Simulation summary

formula  space group  system  method  remark  result
W₂Co₃Pt₄(110) slab  C2/m  10.3 Å film  vdW-DF2  doubtful: it includes the strain energy of another functional's geometry  surface formation energy 2.0 J m-2
Sr₆RhSb₂  P6̄2m  -  PET-OMAD-S (machine-learned potential)  -  incompressibility 32 GPa
Cs2AgCl7  I4/mmm  -  PBEsol+D3(BJ)  -  calculated bandgap energy 0.8 eV
ZrTa2WC4  I-4m2  (100) surface, 6.7 Å film  DFT (PBEsol)  -  calculated bandgap energy 0.0 eV